Calculated properties

Crystal & Symmetry & Case & Functional & Remark & Result \\
\hline
Cr₂C & I4/mcm & - & HSE & - & formation enthalpy 0.75 eV atom⁻¹ \\
BaCaAu6Ga2 & P4mm & 2 + 2 superlattice & AM05 & doubtful: it includes the strain energy of another functional's geometry & formation enthalpy -0.45 eV atom⁻¹ \\
Zr₃CuAuIn & Pmma & 2/2 SL & GGA-PBEsol & - & density of states N(E) averaged over approximately EF ± 0.4 eV 0.875 states/eV per atom \\
NiIn₂ & I4/mcm & - & SevenNet-0 (machine-learned potential) & - & second-order elastic constant C44 13.92 GPa; maximum phonon frequency at Γ (simulation cell) 182.8 1/cm; Poisson's ratio from the Hill-averaged bulk and shear moduli 0.401; vL (polycrystal) 3.563 km s⁻¹; transverse sound velocity vt of the polycrystalline aggregate 1.448 km s⁻¹; elastic-constant Debye temperature TD 181.2 K \\
Al₂AsP & P6̄m2 & 1/1 SL & GGA-PBEsol & - & K0 100 GPa \\
Al₂SbAs & P4̄2₁m & 2/2 SL & GGA-PBEsol & - & K0 57 GPa \\
LaYMgAl & P4mm & - & r²SCAN & - & cell volume per atom 27.5 A^3/atom \\
Ni₂Au & P3̄m1 & - & SevenNet-l3i5 (machine-learned potential) & - & K0 150 GPa \\
NbS & P-6m2 & - & GGA-PBEsol & - & density of states N(E) averaged over approximately EF ± 0.4 eV 0.579 states/eV per atom \\
U₂SbAsSe₂ & P4̄m2 & 1/1 SL & LDA & - & density of states N(E) averaged over approximately EF ± 0.4 eV 1.953 states/eV per atom; degree of spin polarisation around EF 78.59 %; maximum local spin moment 2.078 μB \\
Ti₆SnPb & F4₁32 & 2/2 SL & MACE-MPA-0 (machine-learned potential) & - & formation enthalpy -0.20 eV atom⁻¹ \\
Ti4Mn3Rh & P4/mmm & - & r²SCAN-L & - & calculated E_gap 0.00 eV \\